Crystal	Symmetry	Case	Theory	Remark	Highest phonon wavenumber at q = 0 (without LO–TO splitting) [1/cm]
AlNbO₄ (aluminum orthoniobate)	Pbcn	-	r2SCAN+D3(BJ)-ATM	without LO-TO splitting	863
CaCdPI	Pmm2	at 1 GPa	r²SCAN	without LO-TO splitting	349
AlB₅N₃P₃	C2	-	GFN1-xTB (tight binding)	without LO-TO splitting	1279
antiperovskite Ca₃SnO	Pm3̄m	under uniaxial strain of +2.25% in the [001] direction, other dimensions fixed	LDA	without LO-TO splitting	325